Calculated properties

PET-MAD-S 1.6 (machine-learned potential) run on Al3Sb2As (P3m1, no. 156) finished: softest optical mode frequency at q = 0 (negative if unstable) = 48.84 1/cm